DFT results

* triclinic Y3CuO6 in No. 2, vanadium atom occupying a Cu lattice site: r2SCAN with HSE06 band edges (remark: further charges may be stable) double donor level (2+/1+) above E_v 1.19 eV, double donor level (2+/1+) below E_c 1.07 eV
* alpha-AgGaO2 in R-3m, Cl on O's site: HSE06 (remark: further charges may be stable) donor level (1+/0) above E_v 1.98 eV, donor ionization energy (1+/0) 0.04 eV
* MgBeS2 in I-42d, Al on Be's site: DD-RSH-CAM (remark: further charges may be stable) transition level (1+/1−) above E_v 4.63 eV, transition level (1+/1−) below E_c 0.37 eV
* monoclinic HfO2 in P21/c, W on Hf's site next to Zr on Hf's site: PBE0 (remark: some electrons of W_Hf–Zr_Hf(-3) may be the host's own) transition level (1−/3−) above E_v 5.70 eV
* chalcopyrite AgGaSe2, Co atom occupying a Ga lattice site: r2SCAN+rVV10 with HSE06 band edges acceptor ionization energy (0/1−) 0.50 eV, acceptor level (0/1−) below E_c 0.94 eV
* orthorhombic CsAgCl2 in No. 63, H interstitial defect: HSE06 transition level (1+/1−) above E_v 2.12 eV, transition level (1+/1−) below E_c 1.67 eV
* perovskite KMgF3 in Pm-3m, interstitial F: DD-RSH-CAM donor level (1+/0) above E_v 2.31 eV, donor ionization energy (1+/0) 11.72 eV, acceptor ionization energy (0/1−) 6.15 eV, acceptor level (0/1−) below E_c 7.88 eV
* monoclinic MgBe2Te3 in No. 9, interstitial Be: HSE06 (remark: further charges may be stable) transition level (2+/0) above E_v 1.74 eV, transition level (2+/0) below E_c 1.02 eV, transition level (0/2−) above E_v 2.15 eV, transition level (0/2−) below E_c 0.61 eV